Crystal; Symmetry; System; Theory; Remark; Result
acid hydrolysis of the Ge–Si bond in the SiGe cluster model GeH(SiH3)2-SiH3 by aqueous H3O⁺; -; 3 further explicit waters, etchant at 1 mol/L, an alternative to the lowest path found, dissociative path; ωB97M-V/SMD//B3LYP-D4; "this method missed its lab check; rough, as a constrained structure stands in for a saddle; ωB97M-V's barriers for Ge and SiGe are far above those from measured etch rates"; Gibbs free energy barrier at 25 °C (largest rise from the reactants or any preceding minimum) 209.6 kJ mol⁻¹
amorphous ternary oxide containing indium and gallium in a mole ratio of 2 to 1; -; "O atom (bonded to 1 In and 2 Ga; to 2 In and 2 Ga without the defect; 2.91 Å from the defect) at an O vacancy (charge 0; the missing O was bonded to 2 In and 2 Ga; nearest metals In at 1.8 Å, Ga at 1.8 Å, In at 2.1 Å, Ga at 2.3 Å and Ga at 3.7 Å)"; HSE06 on r2SCAN geometries; "such values missed their lab check; a learned potential made the glass"; ¹⁷O QCC (C_Q) -3.78 MHz
a-InGaZnO (In:Ga:Zn = 2:3:1); -; "In atom (bonded to 4 O; 2.88 Å from the defect) at interstitial H (charge -1; as H on metal; nearest metals Ga at 1.5 Å, Ga at 2.5 Å, Ga at 2.7 Å, In at 2.9 Å and In at 3.2 Å)"; LAK on r2SCAN geometries; "such values missed their lab check, which had only other elements; a learned potential made the glass; usually not the lowest form at this charge"; QCC C_Q for In-115 278 MHz
hexagonal La2O3; P-3m1; germanium–nitrogen defect pair (Ge_La–N_O), charge +1, spin 1/2, on the O site with 4 La at a mean 2.39 Å, about C1 symmetry, nucleus: N with 1 Ge at 1.83 Å and 4 La at 2.61 to 3.26 Å, part of the defect and with the most spin; r2SCAN on HSE06 geometries; this charge is never the stable one; site spin magnetisation (Voronoi-cell integration) 0.797 electrons
the reaction Ir(EtCp)(cod)* → Ir(cod)* + (EtCp)* on Ir(111) precovered with 3.7 CO per nm²; -; 1.61 nm² cell, cod: 1,5-cyclooctadiene; rev-vdW-DF2; "this method missed its lab check on clean surfaces' barriers; the barrier may be too high, as the path starts above the reactants' lowest state; DFT didn't follow the whole path"; activation energy (Ea) relative to the adsorbed reactant state 1.21 eV
thermal ALD of CuAl on Al/Cu-terminated η2-CuAl(001) (axes b < c < a) from [CuCl]3, then Al(CH3CH(CH2)CH3)3; -; doses: 10 Pa for 2 s then 100 Pa for 10 s, with 5 s purges; a mean-field microkinetic model on rev-vdW-DF2 (worse than guessing on published processes); "this model missed its lab check; growth may be false or begin too cold, as the functionals may put it too far downhill; growth from the precursor alone may be false; saturation is unsure, as dense layers rebuild the surface; growth, off the film's composition; the co-reactant alone keeps depositing its own metal"; "net Al deposition per ALD cycle at 100 °C 0.00 atoms/nm²; net Cu deposition per ALD cycle at 100 °C 3.5 atoms/nm²"
VN; P-6m2; gallium diffusing by the vacancy mechanism, on N's site, paired with a vacancy of N; r²SCAN; a structure wasn't relaxed in its final electronic state; "Bader charge on Ga in the most stable configuration -0.60 e; magnetic moment of Ga in the lowest-energy state 0 μB; ΔV_rel (ground state) 13.5 Å3; d_min(Ga-V) in the lowest-energy configuration 2.21 angstrom; d_min(Ga-N) in the lowest-energy configuration 2.76 angstrom"
wurtzite-type Zn0.67Mg0.33O containing 2.08 at.% substitutional selenium on an anion basis; -; stress-free, one quasi-random Zn32Mg16O47Se cell, uniform polarization reversal through the layered hexagonal structure; r2SCAN+rVV10; not checked against measurements; "polarisation switching barrier 65.9 meV per formula unit; energy difference between the reversed and initial states at fixed dopant positions 7.4 meV per formula unit; spontaneous polarisation along c, taken as half the switched charge 80.5 μC/cm²"
gaseous TeCl(OMe); -; name: chloro(methoxo)tellurium; binary-encounter-Bethe (BEB) theory on G0W0 levels//ωB97X-D3(BJ); not checked against measurements; "total cross section for ionization by electron impact at 70 eV 13.3 Å²; total cross section for ionization by electron impact at 100 eV 12.7 Å²; total cross section for ionization by electron impact at 200 eV 9.84 Å²; total cross section for ionization by electron impact at 500 eV 5.66 Å²; total cross section for ionization by electron impact at 1000 eV 3.40 Å²"
cubic Dy2O3; -; copper on the dysprosium site, on the 8a site with 6 O neighbours at a mean 2.28 Å; HSE; -; "d_min(Cu–O), q = -1 2.08 angstrom; copper displacement from the lattice site in the -1 charge state 0.00 angstrom; d_min(Cu–O), q = -2 1.87 angstrom; copper displacement from the lattice site in the -2 charge state 1.09 angstrom"
rutile GeO2; -; arsenic–vacancy defect pair (As_Ge–V_O), charge 0, spin 1/2, about Cs symmetry, nucleus: Ge with 5 O at 1.87 to 1.96 Å, with the most spin; HSE; "this charge is never the stable one; the isotropic part lacks core polarization"; "a_iso(⁷³Ge) -716 MHz; uniaxial part (A∥ − A_iso)/2 of the Ge-73 hyperfine tensor -12.9 MHz"
amorphous ternary oxide containing gallium and zinc in a mole ratio of 1 to 1; -; "Zn atom (neighbours O at 1.91, 1.94, 1.98 and 2.14 Å; nearest metal Ga at 2.76 Å; 2.2 Å from the defect) at interstitial H (charge +1; as a hydroxyl; nearest metals Zn at 2.2 Å, Zn at 2.5 Å, Ga at 2.7 Å, Zn at 2.7 Å and Ga at 2.8 Å)"; HSE06 on r2SCAN geometries; "such values missed their lab check; a learned potential made the glass; includes a lasting rearrangement of the glass"; "nuclear quadrupole coupling constant C_Q of ⁶⁷Zn 27.0 MHz; EFG tensor asymmetry 0.87"
monoclinic HfO2; P21/c; calcium–tungsten defect pair (Ca_Hf–W_Hf), charge +1, spin 1/2, about C1 symmetry, nucleus: O with 3 Hf at 2.04 to 2.19 Å, 2.8 Å from the atom with the most spin; PBEsol on HSE06 geometries; this charge is never the stable one; "isotropic ¹⁷O hyperfine constant A_iso -5.12 MHz; ¹⁷O dipolar hyperfine coupling T (A∥ = a_iso + 2T) -10.6 MHz; site spin magnetisation (Voronoi-cell integration) 0.067 electrons"
amorphous Ga-Zn oxide (Ga:Zn = 5:1); -; "O atom (neighbours Ga at 1.87 Å (which has 4 O), Ga at 1.90 Å (5 O), Ga at 1.92 Å (4 O); 2.57 Å from the defect) at interstitial H (charge -1; as H on metal; nearest metals Ga at 1.7 Å, Zn at 1.7 Å, Ga at 3.0 Å, Ga at 3.1 Å and Ga at 3.2 Å)"; HSE06 on r2SCAN geometries; "such values missed their lab check; a learned potential made the glass; usually not the lowest form at this charge; includes a lasting rearrangement of the glass"; "¹⁷O QCC (C_Q) 4.16 MHz; EFG tensor asymmetry 0.55"
sapphire (Al2O3); -; aluminum interstitial, net spin 1 μB at charge +2 and 0 μB at charge +1; HSE; "one charge is never the lowest (negative U); such values missed their lab check"; emission linewidth at 0 K for hole capture by the +1 charge state 0.84 eV
Au; Fm-3m; Rh migration by the vacancy mechanism, on Au's site, paired with a vacancy of Au; RPBE on r2SCAN geometries; the same calculation in r2SCAN missed its lab check on differences between solutes; "activation energy for diffusion including vacancy formation, thermal equilibrium vacancies 1.57 eV; activation energy of diffusion at a fixed vacancy concentration 1.29 eV"
amorphous ternary oxide containing indium and gallium in a mole ratio of 1 to 2; -; "O atom (bonded to 3 Ga; 2.76 Å from the defect) at an O vacancy holding one H (charge -1; as H on metal; the missing O was bonded to 2 In and 2 Ga; nearest metals In at 1.8 Å, Ga at 2.0 Å, In at 2.1 Å, Ga at 2.5 Å and Ga at 3.7 Å)"; r²SCAN; "not checked against measurements; a learned potential made the glass; metals trap two of the electrons, and in HSE06 such forms are almost never as stable as charge +1; without the cell's charged background, about 0.2 eV higher per unit of positive charge; with the core hole its sign may differ"; "initial-state chemical shift of the O 1s binding energy from its mean in the defect-free film -0.09 eV; O 1s binding energy shift without final-state effects, relative to the same atom in the absence of the defect 0.01 eV"
PtCoO2 (0001); R-3m; delafossite structure, 17.8 Å slab, relaxed in the 1×1 cell, cut between atomic planes 2.00 Å apart, with O outermost on one side and Pt on the other, on the side cut with Pt outermost, for the O atom 2.14 Å below the outermost atom; r²SCAN; r2SCAN probably overstates the clean faces' magnetism; "atomic displacement along the outward surface normal from the bulk-truncated position 0.00 angstrom; in-plane displacement from the bulk position 0.01 angstrom; Bader effective charge Q -0.93 e; minimum O-Co distance 1.888 angstrom; atomic magnetic moment 0.11 μB"
luzonite-type Ga3AlAs4; -; gold on the gallium site, an ordered alloy; HSE; a lower state may be missing; highest stable charge state 0.00 e
the Σ3 (111)[1-10] symmetric tilt grain boundary in fcc Ag; -; pulled along its normal at 0 K with the lateral lattice held, 12-site bicrystal 2.9 Å across at its narrowest with boundaries 14 Å apart, 450 eV cutoff, strain counted from the clean bicrystal's length, tension positive; RPBE; -; "σn at ε = 18% 9.3 GPa; σn at ε = 18.75% 9.3 GPa; σn at ε = 19.5% 9.3 GPa; σn at ε = 21% 9.2 GPa"
monoclinic ZrO2; P21/c; Se on O's site, charge +3, spin 1/2, on the O site with 3 Zr at a mean 2.09 Å, about C1 symmetry, nucleus: O with 3 Zr at 2.07 to 2.18 Å, 2.49 Å from the atom with the most spin; HSE; this charge is never the stable one; "isotropic ¹⁷O hyperfine constant A_iso -32.1 MHz; ¹⁷O dipolar hyperfine coupling T (A∥ = a_iso + 2T) -22.1 MHz; ¹⁷O quadrupole coupling constant -1.61 MHz; asymmetry parameter of the electric-field-gradient (EFG) tensor 0.83; site spin magnetisation (Voronoi-cell integration) 0.135 electrons; atomic s spin population ρs (PAW sphere) 0.005 electrons"
(101)-oriented alpha-cristobalite SiO2 with a silanol number of 4.9 OH/nm2 (all single silanols); -; "reaction Zn-O-H* + InMe3 → Zn-O-InMe2* + CH4 (next cycle's ligand exchange; following O-H* + ZnMe2 → O-ZnMe* + CH4 and then O-ZnMe* + H2O → O-Zn(OH)* + CH4; the grafted Zn is bonded to one O and one OH of the surface), 1.63 nm² cell"; HSE06-D3(BJ)//r2SCAN+rVV10; "not checked against measurements; other bonds change too"; "energy of reaction ΔEr (reactants and products both separated) -1.59 eV; energy of reaction with all products still adsorbed, relative to the isolated reactants -1.71 eV; ΔE for desorption of the volatile product 0.12 eV"
Ge in place of one Si atom 2.6 Å below the Si/Ti-terminated Ti5Si3(0001) surface; -; -; BEEF-vdW on rescaled rev-vdW-DF2 geometries; the same calculation in rev-vdW-DF2 missed its lab check on pure metals; substitutional formation energy E_form (Ge supplied by solid germanium, Si removed to solid silicon) 0.29 eV
amorphous ternary oxide containing indium and zinc in a mole ratio of 5 to 1; -; "H atom (of a hydroxyl; nearest O at 1.048 and 1.36 Å; its O has Zn at 1.97 Å (which has 3 O), In at 2.13 Å (6 O), In at 2.36 Å (6 O)) at interstitial H (charge -1; as a hydroxyl; nearest metals Zn at 2.4 Å, In at 2.6 Å, In at 2.6 Å, In at 2.7 Å and In at 2.9 Å)"; r²SCAN; "such values missed their lab check, which had only other elements; a learned potential made the glass; metals trap two of the electrons, and in HSE06 such forms are almost never as stable as charge +1; includes a lasting rearrangement of the glass"; "nuclear quadrupole coupling constant C_Q of ²H 0.104 MHz; EFG tensor asymmetry 0.14"
CH2C(O)CHC(CH)O* fragmentation step giving CH2C(O)CHCO* + CH* on an Pt(111) slab; -; -; harmonic transition-state theory on rev-vdW-DF2; this method missed its lab check on barriers; "decadic logarithm of the forward rate coefficient in s⁻¹ at 200 °C 5.0; decadic logarithm of the forward rate coefficient in s⁻¹ at 300 °C 6.4; decadic logarithm of the forward rate coefficient in s⁻¹ at 400 °C 7.4; log10 of the reverse rate constant in s⁻¹ at 300 °C, per site at unit coverages -0.3"
diamond cubic Si; -; platinum–lithium defect pair (Pt_Si–Li_i), charge +1, C3v symmetry, atom: the defect's Li, with 9 Si and 1 Pt as neighbours; r²SCAN; the ground state's spin is unsure; "single-atom spring constant k_max along the stiffest direction with all other atoms clamped 4.79 eV/Å²; second-largest eigenvalue of the single-atom Hessian (all other atoms frozen) 4.37 eV/Å²; on-site IFC (softest axis, other atoms fixed) 4.35 eV/Å²"
amorphous Ga2O3; -; "Ga atom (bonded to 4 O; 3.56 Å from the defect) at interstitial H (charge +1; as a hydroxyl; nearest metals Ga at 2.4 Å, Ga at 2.5 Å, Ga at 2.8 Å, Ga at 3.0 Å and Ga at 3.1 Å)"; r²SCAN; "not checked against measurements; a learned potential made the glass; includes a lasting rearrangement of the glass; without the cell's charged background, about 0.2 eV higher per unit of positive charge; with the core hole its sign may differ"; "initial-state chemical shift of the Ga 1s binding energy from its mean in the defect-free film 0.05 eV; Ga 1s binding energy shift without final-state effects, relative to the same atom in the absence of the defect 0.25 eV"
Si3H8* → SiH3SiHSiH3* + H* on the Si-terminated NbSi2(10-12) surface with 7.8 CH3O/nm² preadsorbed; -; 1.53 nm² cell; harmonic transition-state theory on rev-vdW-DF2; "this method missed its lab check on clean surfaces' barriers; the surface itself rearranges; the barrier may be too low, as DFT didn't follow the whole path"; log10 γ (reaction probability per gas-phase collision with the surface, no blocking by the layer, 300 °C) -18.3
a-InGaZnO (In:Ga:Zn = 1:3:6); -; "O atom (neighbours Ga at 1.85 Å (which has 4 O), Zn at 2.01 Å (3 O), Zn at 2.07 Å (5 O), Ga at 2.13 Å (5 O); 2.76 Å from the defect) at an O vacancy (charge 0; the missing O was bonded to 1 Ga and 3 Zn; nearest metals Zn at 1.7 Å, Zn at 1.7 Å, Zn at 1.9 Å, Ga at 2.1 Å and Ga at 3.3 Å)"; HSE06 ΔSCF on r2SCAN geometries; "not checked against measurements; a learned potential made the glass"; O 1s core-level binding energy shift relative to the O average in the defect-free film 0.05 eV
HfZrO4; Pc; tungsten–hydrogen defect pair (W_Hf–H_i), polar orthorhombic phase, Hf and Zr in alternate (001) planes, charge -1, spin 1, about C1 symmetry, nucleus: O with 1 Hf at 2.03 Å and 2 Zr at 2.03 to 2.13 Å, 2.93 Å from the atom with the most spin; PBEsol on HSE06 geometries; -; "isotropic ¹⁷O hyperfine constant A_iso -6.15 MHz; ¹⁷O dipolar hyperfine coupling T (A∥ = a_iso + 2T) -0.70 MHz; ¹⁷O quadrupole coupling constant 0.86 MHz; site spin magnetisation (Voronoi-cell integration) 0.017 electrons"
cyclo[C(CHO)CHCHCHCH]* on Rh(100); -; -; optB88-vdW//rev-vdW-DF2; the same calculation in rev-vdW-DF2 missed its lab check; formation energy taking H2O(g), CH4(g) and H2(g) as reference states 4.70 eV
IrO2; P42/mnm; molybdenum diffusing by the vacancy mechanism, on Ir's site, paired with a vacancy of Ir; PBEsol on r2SCAN geometries; "the same calculation in r2SCAN missed its lab check; a lower path may be missing"; activation energy of diffusion at a fixed vacancy concentration 3.80 eV